Calculated properties

Formula; Symmetry; Case; Theory; Remark; Calculated band gap [eV]; experiment
cubic LuB12 (lutetium dodecaboride); #225; lattice parameters set to NpB12 values; HSE06; -; 0.00; unstrained LuB12 (Fm-3m): band gap 0 eV (a metal, no gap)
hexagonal Sr3Sb2P; #189; -; SCAN; -; 0.16; -
LuVPO; Pmma; +2% biaxial strain in the (100) plane, other dimensions held; r2SCAN; -; 0.41; -
orthorhombic CoRuAg14; #65; -; HSE06; -; 0.00; -
tetragonal TaCo4; #87; -; r2SCAN; -; 0.00; -
orthorhombic WS3 (tungsten trisulfide); #60; under 1.5 GPa pressure; LDA+SOC; -; 0.54; -
cubic NbO (niobium monoxide); #221; +1.5% axial strain in the [111] direction; HSE06; -; 0.00; unstrained NbO (NaCl type, Pm-3m): band gap 0 eV (a metal, no gap)
monoclinic La4As2SbBi; #10; -; HSE06; -; 0.00; -
tetragonal K2SnI6; #128; -; HSE03; -; 1.24; -
monoclinic Y3In4Al2; #12; -; HSE06; -; 0.00; -
trigonal BaHfAs2O8; #164; -; LDA; -; 3.83; -
monoclinic C26H12Br4FeO2S12; #15; (001) in-plane biaxial strain of +2%; rVV10; -; 0.00; -
Sc6WO12; R-3; at 1.5 GPa; M11; -; 10.17; -
tetragonal Sr2AlTaO6 (strontium aluminum tantalate); #123; P4/mmm ordering, 33% unlike pairs; DD-RSH-CAM; -; 3.57; -
TaNbMo2; Pmmm; -3% biaxial strain in the (010) plane; WC; -; 0.00; -
Pt2B; Pnnm; at 8 GPa; LDA; -; 0.00; -
tetragonal Ba2FeO5; #107; ↑↑↓; SOGGA; -; 0.00; -
Pb3TaHf2O9; P-3m1; -; vdW-DF; -; 0.00; -
orthorhombic YSeCl; #59; -; MS1; -; 2.83; -
tetragonal Ta2VO6; #136; (100) in-plane biaxial strain of +2%; r²SCANh; not the ground state; 1.05; -
Ru2CuAl4; R-3m; -; r2SCAN; -; 0.00; -
tetragonal InGaAs2; #123; -; HSE06; -; 0.00; Ga0.5In0.5As (alloy): band gap 0.8 eV (polycrystal, 100 K, direct, n = 5e16 to 2.5e18 cm-3, photoconductivity)
trigonal Ni8AuInSn2; #156; under 16 GPa pressure; AM05; -; 0.00; -
La2ScAlSe6; Fm-3m; -; PBEsol; -; 0.70; -
Ag3P11; Cm; -4.5% biaxial strain in the (001) plane, other dimensions held; PBEsol; -; 0.49; -
trigonal Ba5V5O14; #164; (0001) in-plane biaxial strain of +0.5%; PBEsol; -; 0.00; -
rhombohedral bismuth; #166; (10-10) in-plane biaxial strain of +1%; HSE06; -; 0.00; unstrained Bi (R-3m): smallest direct gap 0.01 eV (semimetal, gap at L point, approximate)
Cu3AsS4; P-43m; -1% biaxial strain in the (111) plane; HSE06; -; 0.00; unstrained Cu3AsS4 (enargite, Pmn21): band gap 1.3 eV
Pb5SnS5Se; Pm; -; r²SCANh; -; 0.64; -
trigonal Zr2TiS2Se4; #156; under biaxial strain of +2% in the (0001) plane, other dimensions fixed; HSEsol; -; 0.76; -
Ge2Bi2S2Te3; R3m; +0.8% biaxial strain in the (0001) plane; rev-vdW-DF2; -; 0.44; -
triclinic C9H6FeO8; #2; under 1 GPa pressure; HSE06+D3(BJ); -; 3.67; -